Simulation summary

We ran DFT (r2SCAN) on diopside (calcium magnesium disilicate) and found that its calculated bandgap energy is 5.96 eV.
We ran hybrid DFT (HSE06) on tetragonal MgCu<sub>2</sub>GeTe<sub>4</sub> (#82) and found that its calculated bandgap energy is 0.66 eV.
We ran hybrid DFT (HSE06) on tetragonal actinium oxide iodide (AcOI) (#129) and found that its calculated bandgap energy is 4.80 eV.
We ran HSE06+D3 on orthorhombic Al<sub>3</sub>BeAs<sub>3</sub>I<sub>2</sub> (#20) and found that its calculated bandgap energy is 2.51 eV.
When monoclinic Pb<sub>2</sub>TlCl<sub>4</sub>F<sub>3</sub> (#12) is calculated with DD-r2SCANH with spin-orbit coupling, the calculated bandgap energy is 4.74 eV.
When Th3WN6 (R-3m) is calculated with DFT (r2SCAN), the calculated bandgap energy is 0.00 eV.
We ran r2SCAN+rVV10 on MgNi2Sb (Fm-3m) and found that its calculated bandgap energy is 0.00 eV.
We ran hybrid DFT (HSE06) on orthorhombic Cu<sub>4</sub>BaSe<sub>3</sub> (#63) and found that its calculated bandgap energy is 0.68 eV.
We ran DD-RSH-CAM with spin-orbit coupling on rhombohedral potassium antimony hexafluoride (KSbF<sub>6</sub>) (#148) and found that its calculated bandgap energy is 12.53 eV.
When KLuCdTe3 (Cmcm) is calculated with hybrid DFT (HSE06), the calculated bandgap energy is 2.16 eV.
We ran DD-r2SCANH on trigonal CaLi<sub>2</sub>O<sub>2</sub> (#164) and found that its calculated bandgap energy is 7.67 eV.
We ran DFT-PBE on orthorhombic BaKBN<sub>2</sub> (#63) and found that its calculated bandgap energy is 2.17 eV.
When hexagonal TaAu<sub>3</sub>Sr<sub>2</sub>O<sub>6</sub> (#182) is calculated with hybrid DFT (HSE06), the calculated bandgap energy is 3.20 eV.
When monoclinic K<sub>3</sub>BO<sub>3</sub> (#14) is calculated with hybrid DFT (HSE06), the calculated bandgap energy is 4.83 eV.
We ran DFT (r2SCAN) on tetragonal Sm5AgS8 (I-4, tetragonal) (remark: 4f levels left out) and found that its calculated bandgap energy is 1.88 eV.
We ran hybrid DFT (HSE06) on monoclinic AlCsS<sub>2</sub> (#15) and found that its calculated bandgap energy is 4.67 eV.
When trigonal Cd<sub>3</sub>I<sub>2</sub> (#164) is calculated with r2SCAN+rVV10, the calculated bandgap energy is 0.70 eV.
When rhombohedral zirconium nitride bromide (ZrNBr) (#166) is calculated with hybrid DFT (HSE06), the calculated bandgap energy is 2.37 eV.
We ran hybrid DFT (HSE06) on Re4Te3Se5 (P1) and found that its calculated bandgap energy is 1.36 eV.
We ran hybrid DFT (HSE06) on orthorhombic Tl<sub>2</sub>O<sub>5</sub>C (#63) and found that its calculated bandgap energy is 0.92 eV.
When trigonal ScGd<sub>2</sub>C<sub>2</sub>I (#164) is calculated with DFT (r2SCAN), the calculated bandgap energy is 0.84 eV.
When rhombohedral Th<sub>3</sub>Na<sub>4</sub>Te<sub>8</sub> (#166) is calculated with hybrid DFT (HSE06), the calculated bandgap energy is 1.45 eV.
When rhombohedral VLa<sub>2</sub>LiO<sub>6</sub> (#148) is calculated with DFT (r2SCAN), the calculated bandgap energy is 2.09 eV.
We ran hybrid DFT (HSE06) on cubic HfCu<sub>4</sub>Te<sub>4</sub> (#215) and found that its calculated bandgap energy is 2.14 eV.